Simulation summary

Within ωB97M-V/SMD//B3LYP-D4, the aqueous cleavage of the Si-N bond of Si(NHSiH3)2(OH)-NHSiH3 (a cluster model of silicon nitride) by HF with HCl (3 further explicit waters, etchant at 1 mol/L, its parts already together, associative path) (remark: this method missed its lab check) is found to have an INT2 (adduct) electronic energy relative to infinitely separated reactants of -103.6 kJ/mol and an electronic energy of INT3 (adduct) relative to the separated reactants of -123.5 kJ/mol. An O atom (bonded to 2 In and 1 Ga; 3.45 Å from the defect) at interstitial H (charge -1; as H on metal; nearest metals Ga at 1.6 Å, In at 2.8 Å, In at 3.1 Å, In at 3.3 Å and Ga at 3.3 Å) in In-Ga-Zn oxide (amorphous, 4:1:1 metal atomic ratio) was studied in LAK on r2SCAN geometries (remark: such values missed their lab check; a learned potential made the glass; usually not the lowest form at this charge), where its C_Q (e²qQ/h) of ¹⁷O equals 4.97 MHz.